First-principles data

When hexagonal Ta2Fe3Cu (P6_3/mmc, #194) is calculated with r2SCAN, the volume is 13.3 Å³/atom.

We ran r2SCAN+D4 on TeSe2 (P-3m1) and found that its volume is 27.7 Å³/atom.

When ScGaO2 (P21/m) is calculated with r2SCAN, the volume is 13.6 Å³/atom.

When trigonal Sc2InN2 (P-3m1, #164) is calculated with r2SCAN, the volume is 18.0 Å³/atom.

When orthorhombic MnPt2AsF3 (Imma, #74) is calculated with r2SCAN+rVV10, the volume is 16.6 Å³/atom.

We ran r2SCAN on monoclinic Tl2InTaS5 (C2/m, #12) and found that its volume is 25.8 Å³/atom.

When hexagonal HfNiAs2 (P-6m2, #187) is calculated with r2SCAN+rVV10, the volume is 16.7 Å³/atom.

We ran r2SCAN+rVV10 on monoclinic Ni2Sb2Se5 (P2/m, #10) and found that its volume is 22.0 Å³/atom.

We ran r2SCAN+U+rVV10 on AuCr2SbO4 (P3) and found that its volume is 13.9 Å³/atom.

We ran r2SCAN+rVV10 on trigonal chromium tritelluride (P-31m, #162) and found that its volume is 30.5 Å³/atom.

We ran r2SCAN on Pd21Ag7Si12 (P-1) (no spin) and found that its volume is 14.8 Å³/atom.

When trigonal CdZnSnSbAsTe (P3m1, #156) is calculated with r2SCAN+rVV10, the volume is 30.1 Å³/atom.

When hexagonal Ti2V3P5 (P-6m2, #187) is calculated with r2SCAN+rVV10, the volume is 14.7 Å³/atom.

We ran r2SCAN on monoclinic ZrB8 (Cm, #8) and found that its volume is 8.2 Å³/atom.

We ran r2SCAN on hexagonal LaAl3C3 (P6_3/mmc, #194) and found that its volume is 13.4 Å³/atom.

We ran r2SCAN on Ca4Ga5As (P3m1) and found that its volume is 22.9 Å³/atom.

When monoclinic MgTaO3 (P2_1/c, #14) is calculated with r2SCAN, the volume is 11.0 Å³/atom.

We ran r2SCAN+rVV10 on hexagonal MnRh2O5H (P-6m2, #187) and found that its volume is 9.8 Å³/atom.

We ran r2SCAN+rVV10 on cubic HgReO3 (Pm-3m, #221) and found that its volume is 11.9 Å³/atom.

We ran r2SCAN on trigonal WNF (P3, #143) and found that its volume is 11.8 Å³/atom.

When LiHoCdP2 (P4/nmm) is calculated with r2SCAN, the volume is 20.3 Å³/atom.

When triclinic NiScSe (P-1, #2) is calculated with r2SCAN+rVV10, the volume is 18.2 Å³/atom.

When GaSb2 (R-3m) is calculated with r2SCAN+rVV10, the volume is 30.7 Å³/atom.

We ran r2SCAN on orthorhombic HfPtCu (Cmcm, #63) and found that its volume is 16.4 Å³/atom.

We ran r2SCAN+rVV10 on ZnPdGa2Te5 (P21/m) and found that its volume is 28.5 Å³/atom.

We ran r2SCAN+rVV10 on orthorhombic NiCuCd2Zn2 (Amm2, #38) and found that its volume is 14.5 Å³/atom.

We ran r2SCAN on cubic Sc3Ti5Ni8 (Pm-3m, #221) and found that its volume is 14.2 Å³/atom.

We ran r2SCAN on orthorhombic Na2PtZrO5 (Pnma, #62) and found that its volume is 12.1 Å³/atom.

We ran r2SCAN+rVV10 on trigonal Sn3Se5 (P-3m1, #164) and found that its volume is 26.7 Å³/atom.

We ran r2SCAN+rVV10 on orthorhombic Cu2RuS3 (Pca2_1, #29) and found that its volume is 14.5 Å³/atom.

We ran r2SCAN+rVV10 on rhombohedral GaGeBi2 (R3m, #160) and found that its volume is 30.6 Å³/atom.

We ran r2SCAN+U on SmCuZnAs2 (P3m1) and found that its volume is 20.1 Å³/atom.